* h-BN, carbon substituting for nitrogen adjacent to hydrogen at an interstitial site, at the measured lattice, charge -1, spin 1/2, about C3v symmetry, nucleus: H with 1 C at 1.29 Å, part of the defect and with the most spin: HSE06 (remark: this charge is never the stable one) weakest principal component of the ¹H hyperfine interaction 209 MHz, intermediate-magnitude principal value of the ¹H hyperfine tensor 209 MHz, ¹H principal hyperfine coupling constant (largest in magnitude) 272 MHz
* HfZrO4 (Pc), Sc on Hf's site next to interstitial H, polar orthorhombic phase, Hf and Zr in alternate (001) planes, charge -1, spin 1/2, about C1 symmetry, nucleus: H with 1 O at 1.00 Å, 1 Sc at 2.36 Å and 1 Hf at 2.42 Å, part of the defect, 2.6 Å from the atom with the most spin: HSE06 (remark: this charge is never the stable one) weakest principal component of the ¹H hyperfine interaction -10.0 MHz, intermediate-magnitude principal value of the ¹H hyperfine tensor -13.8 MHz, ¹H principal hyperfine coupling constant (largest in magnitude) 39.3 MHz
* zinc-blende GaAs (F-43m), Si on Ga's site next to interstitial H, charge +1, spin 1/2, about C3v symmetry, nucleus: H with 1 Si at 1.54 Å and 1 As at 1.86 Å, part of the defect, 1.86 Å from the atom with the most spin: HSE06 (remark: this charge is never the stable one) weakest principal component of the ¹H hyperfine interaction 1.48 MHz, intermediate-magnitude principal value of the ¹H hyperfine tensor -63.8 MHz, ¹H principal hyperfine coupling constant (largest in magnitude) -63.8 MHz